Calculated properties

With r2SCAN on HSE06 geometries, we obtain for Hf_In-F_i in bixbyite In2O3 (Ia-3, no. 206) (charge +1, spin 1/2, on the In site with 6 O at a mean 2.19 Å, about C1 symmetry, nucleus: O with 4 In at 2.13 to 2.23 Å, 2.62 Å from the atom with the most spin) (remark: a lower, rearranged state exists) a nuclear quadrupole coupling constant of ¹⁷O of -0.77 MHz and a spin density integrated over the atom's Voronoi cell of 0.095 electrons.

Calculations on C_Si-Si_C in 4H-SiC (P63mc, no. 186) (global-minimum configuration found for each charge state) with DFT-HSE06 (remark: not checked against measurements) yield a minimum principal component of the elastic dipole tensor for q = 0 (positive = expansive) of 5.8 eV, an intermediate eigenvalue of the elastic dipole tensor in charge state 0 (positive for lattice expansion) of 6.3 eV and a highest principal component of the elastic dipole tensor, P_max (charge state 0, positive for expansion of the host) of 7.1 eV.

Calculations on an unsupported nanowire of diameter 0.77 nm with its axis along [110], made of tetragonal Ru2Al3 (I4/mmm, no. 139) (Al9Ru6 per period, 15 atoms in total) with DFT-r2SCAN yield a broken-bond fraction of the ideal bulk-truncated structure (bulk bonds ≤ 3.18 Å) of 34 % and a fraction of undercoordinated atoms in the ideal bulk-cut structure of 93 %.

With DFT-r2SCAN, we obtain for an ordered alloy with Au substituting for 1 of 16 Mo atoms in Mo (Im-3m, no. 229) (uncharged Mo15Au ordered cell, symmetry Pm-3m, pulled along [100] under uniaxial stress) a volume change at 1% tensile strain of 0.4 %, a volume change at 2.5% tensile strain of 1.0 %, a volume change at 5% tensile strain of 1.9 %, a volume change at 7.5% tensile strain of 2.8 %, a volume change at 10% tensile strain of 3.5 % and a volume change at 11.2% tensile strain of 3.7 %.

With CCSD(T)//ωB97X-D3(BJ), we obtain for gaseous InMe3(SMe2) (name: (dimethyl sulfide)trimethylindium) (remark: not checked against measurements; the ion is at best metastable) a vertical detachment energy of the anion (weakly bound fragments) of 1.16 eV.

Calculations on an extra rhodium atom in CH2-bridged organosilicate glass (SiCOH) with a CH2 bridge fraction of 0.25 (EF = (E_VBM + E_CBM)/2) with HSE06 on r2SCAN geometries (remark: not checked against measurements; the glass is a bond-switching model) yield a q of the most stable charge state of 0.00 e.

With r2SCAN on PBEsol geometries, we obtain for randomly placed Mg atoms on Al sites in Al3Sc (Pm-3m) (2.9 per 100 lattice sites, or 4% of the Al sites) a N(EF) of 0.30 states/(eV atom).

Calculations on an S atom taking the place of an N dangling-bond atom backed by two Si and one Ga, near the interface of Si3N4 deposited on polar-face GaN (1.4 Å deep in a-Si3N4 on Ga-face GaN (0001), interface 1) with DFT-HSE06 (remark: one site in one model; shallow levels aren't counted) yield a stable charge state for EF from EV to EC in GaN of 0.00 e.

Calculations on the reaction O-Ge(OEt)3* + H2O → O-Ge(OH)(OEt)2* + EtOH (co-reactant's ligand exchange; following O-H* + Ge(OEt)4 → O-Ge(OEt)3* + EtOH; the grafted Ge is bonded to one O of the surface) on (101) surface of α-cristobalite SiO2 with 4.9 Q³ silanols per nm² (1.63 nm² supercell) with r2SCAN+rVV10 (remark: charges from the smooth valence density) yield a net Bader charge of the reacting Ge at the TS of 2.51 e.

Calculations on Fe in solid solution in cubic NiSi2 (Fm-3m, no. 225) (chemical potentials bounded by the elemental phases or spontaneous vacancy formation, competing compounds not considered) with RPBE on r2SCAN geometries (remark: the same calculation in r2SCAN missed its lab check) yield an activation energy for Ni-vacancy-mediated diffusion at equilibrium under Ni-rich conditions, referenced to the most stable site of 6.12 eV and an equilibrium activation energy Q for diffusion via Ni vacancies in the Si-rich limit, measured from its lowest-energy site of 5.18 eV.

With HSE06 (partly with r2SCAN force constants) + T-matrix and Boltzmann transport, we obtain for a Cr_i center in ZB GaAs (1 × 10^20 defects per cm^3, each with charge +1 and 5 unpaired electrons, no phonon scattering by free carriers) (remark: the same calculation in r2SCAN missed its lab check on dopants that give free carriers; the defect's scattering is probably a little low; leaves out scattering by the defect's spin or reorientation) a LTC at 300 K with a 20 nm boundary MFP of 5.76 W/mK, a LTC at 300 K with a 100 nm boundary MFP of 11.3 W/mK and a LTC at 300 K with a 1000 nm boundary MFP of 19.7 W/mK.

Calculations on a C atom (in C2H8AlN2; bonded to 2 H, C and Al) of the adsorbed product of the step N-AlEt2* + N2H4 → N-AlEt(NHNH2)* + C2H6 (earlier: AlEt3 monomer binds at N-H and loses Et as C2H6) on AlN(10-10) fully covered with Al-NH2 and N-H groups (one NH2 per top Al, one H per top N) (at a coverage of 1.08/nm²) with r2SCAN ΔSCF on r2SCAN+rVV10 geometries (remark: not checked against measurements; the product may have lower forms) yield a C 1s BE shift from C bound to 2 H, C and Al in gas-phase TEAl of -1.54 eV, an initial-state effect on the C 1s BE shift, referenced to C with 2 H, C and Al neighbours in gas-phase triethylaluminium of -0.37 eV and a screening part of the C 1s shift with respect to C bonded to 2 H, C and Al in gaseous triethylaluminium of -1.17 eV.